hexagonal lanthanum oxysulphide, ε_biax = -1.2% in the (11-20) plane | PBEsol | unit-cell parameter a 3.990 Å | cell parameter along the c axis 6.790 Å | density 5.995 g/cm³ | nearest-neighbor distance averaged over all atoms 2.499 Å | smallest first-neighbour distance of sulfur 2.971 Å | maximum first-shell bond length around sulfur 3.002 Å; vs experiment: unstrained La2O2S (Ce2O2S type, P-3m1): a = 4.052, c = 6.941 Å; unstrained La2O2S (hexagonal, P-3m1): density 5.81 g/cm³